Computed values

tetragonal BaGe₂P₂ (P4₂mc), Sr-on-Ba substitution (14-fold site), 1/8 substitution by BLYP+D3(BJ) => calculated largest energy gap near the Fermi level 0.597 eV, calculated E_gap (HOMO-LUMO) 0.597 eV
Hf2ZrTiO8 (C2/m) by GW (G0W0 from r²SCAN) => calculated largest energy gap near the Fermi level 4.130 eV, calculated E_gap (HOMO-LUMO) 4.130 eV
tetragonal Ba₃PtO₄ (I4/mmm), Fe-on-Pt substitution, 1/4 substitution by DFT (LDA) => calculated largest energy gap near the Fermi level 1.012 eV, calculated E_gap (HOMO-LUMO) 0.000 eV
monoclinic BaZrSiO₅ (C2/c), neutral O-site vacancy (site 2 of 3), 32-site supercell by hybrid DFT (HSE06) => calculated largest energy gap near the Fermi level 3.248 eV, calculated E_gap (HOMO-LUMO) 3.248 eV